According to r2SCAN, the (301) surface of Ba4Sb2Te (I-42d) has a surface energy γ of 0.6 J/m2.